## ordered Ge0.25Si0.75 (space group P-4m2), Fe_Ge center, an ordered alloy
HSE06 hybrid DFT results
Fe–Si nearest-neighbour bond length for charge 0: 2.39 Å
magnitude of the Fe displacement from its lattice site for defect charge 0: 0.02 Å
Fe–Si nearest-neighbour bond length for charge -1: 2.38 Å
magnitude of the Fe displacement from its lattice site for defect charge -1: 0.01 Å